[AM05] Sr₂MnNbO₆ (space group Fm3̄m), started as Fm-3m: density of states within about 0.2 eV of the Fermi level = 0.271 states/eV per atom, spin polarisation near the Fermi level = 31.20 %, largest spin moment on one atom = 2.963 μB
[GGA-PBEsol] La₃LuTe₂SeS (space group Pm): density of states within about 0.2 eV of the Fermi level = 0.405 states/eV per atom
[r²SCAN] LaAuSbBi (space group Pmm2), -2% uniaxial strain along [001]: density of states within about 0.2 eV of the Fermi level = 0.346 states/eV per atom, energy relative to the unstrained cell = 1.107 meV/atom, uniaxial stress, positive in tension = -0.666 GPa
[r²SCAN] Ba₂In₆Cd (space group P3̄m1): density of states within about 0.2 eV of the Fermi level = 0.491 states/eV per atom
[GGA-PBEsol] Hf₃Zr₃GaBi₂ (space group P6̄2m), +3% biaxial strain in the (11-20) plane: density of states within about 0.2 eV of the Fermi level = 0.385 states/eV per atom, energy relative to the unstrained cell = 21.52 meV/atom, mean in-plane stress, positive in tension = 5.093 GPa
[HISS] MnCo (space group Pnma): density of states within about 0.2 eV of the Fermi level = 0.573 states/eV per atom
[r²SCAN] EuSe₂ (space group P4/nmm): density of states within about 0.2 eV of the Fermi level = 1.280 states/eV per atom, spin polarisation near the Fermi level = 88.23 %, largest spin moment on one atom = 6.272 μB
[WC] RhCu₇ (space group P6̄m2): density of states within about 0.2 eV of the Fermi level = 0.411 states/eV per atom
[HSE] Cd₃S₂Te (space group Immm): density of states within about 0.2 eV of the Fermi level = 0.067 states/eV per atom
[OFR2] V4Fe5Ga (space group P4/mmm): density of states within about 0.2 eV of the Fermi level = 0.848 states/eV per atom, spin polarisation near the Fermi level = 63.82 %, largest spin moment on one atom = 1.255 μB
[r²SCAN+rVV10] Ti₂CoPd₂Si₄ (space group P3̄m1): density of states within about 0.2 eV of the Fermi level = 0.576 states/eV per atom
[HSE] Re₄Fe₂CoNi₃ (space group P4mm): density of states within about 0.2 eV of the Fermi level = 0.370 states/eV per atom, spin polarisation near the Fermi level = 15.11 %, largest spin moment on one atom = 2.946 μB